Calculated properties

1. TlCdInBr6 in P312, (11-20) surface, 14.0 Å film: HSE06 calculated band gap 3.84 eV
2. Mn2PtNi9 in Cmmm: r2SCAN volume 11.5 Å³ per atom
3. Nb2VNi in Ama2: r2SCAN volume 15.0 Å³ per atom
4. Ba2Al in C2/m, (110) surface, 8.8 Å film: MS-B86bl density of states within about 0.2 eV of the Fermi level 1.188 states/eV per atom
5. MgCuZn2Se4(1 0 0) in I-42m, 5.6-Å-thick slab: r2SCAN density of states within about 0.2 eV of the Fermi level 0.391 states/eV per atom
6. RbScS2O8 in P-3, neutral H interstitial, 36-atom cell: LDA (remark: doubtful: the cells may differ in a second way, such as a distortion that only some of them made, so their differences needn't come from the stated change) calculated widest gap near the Fermi level 3.307 eV, calculated gap between filled and empty levels 3.307 eV
7. Nb4B2SnP in P-6m2, neutral Sn interstitial, 32-atom cell: r2SCAN largest shift of a host atom 0.948 Å
8. ordered YTe0.5Se0.5 in R3m: r2SCAN lattice constant a 4.111 Å, lattice constant c 21.79 Å
9. ULa2O6(11-20) in P-3m1, 5.9-Å-thick slab: HISS+SOC calculated smallest direct gap 4.162 eV
10. Ag3InGa3 in P6_3/mmc: SG4 (remark: doubtful: it includes the strain energy of another functional's geometry) formation energy 0.05 eV per atom
11. RbK2H2F in I4/mmm: PET-MAD-S 1.6+D3(BJ) (machine-learned potential) shear modulus (Hill average) 13.68 GPa, Young's modulus (Hill average) 33.54 GPa, elastic constant C11 38.10 GPa, elastic constant C12 18.77 GPa, elastic constant C13 5.26 GPa, elastic constant C33 48.61 GPa
12. Y2CrFe in R3m, vanadium dopant on a Cr site, sublattice concentration 1/7: MACE-MPA-0 (machine-learned potential) substitution energy -0.14 eV